Calculations on the reaction SiH3Cl(g) → SiH2Cl* + H* (dissociative adsorption; SiH2Cl goes to the Si rest atom and H to the Si adatom) at an adatom and the nearest rest atom (bare Si and bare Si) on clean Si(111)-2×2 with adatoms (simulation cell of area 1.54 nm²) with RPBE//r2SCAN+rVV10 (remark: not checked against measurements) yield an adsorption energy E_ads of the reactant (negative = exothermic) of 0.16 eV and a reaction energy relative to the separated reactants of -1.29 eV.
With RPBE//r2SCAN+rVV10, we obtain for the reaction O-H* + Si(nPr)Cl3 → O-Si(nPr)Cl2* + HCl (first ligand exchange) on amorphous SiO2 with 4.1 OH per nm² (1.45 nm² cell) (remark: not checked against measurements; one patch of a glass that a learned potential made) an E_ads before reaction (negative = bound) of 0.41 eV, a reaction energy from separated reactants to separated products of 0.09 eV, a reaction energy from separated reactants to separated products, best site found of -0.02 eV, an energy change from separated reactants to products still adsorbed on the surface of 0.08 eV and an energy required to desorb the gaseous product of 0.01 eV.